Simulation summary

When the (11-20) surface of TaInS2 in P-6m2 (4.9 Å film) is calculated with PBE, the vacuum work function is 4.16 eV. We ran r2SCAN on the (10-11) face of OsPt4 in No. 166 (9.5 Å thin film) and found that its vacuum work function is 5.51 eV. When the (10-10) face of ordered Hf0.5Zr0.5C in No. 166 (5.7 Å thin film) is calculated with PBEsol, the vacuum work function is 3.98 eV. When P on the Se site in a sheet of HfSeTe (biaxial strain ε∥ = +2.4%, P doping level 8.33%) is calculated with PBE (remark: doubtful), the vacuum work function is 5.51 eV.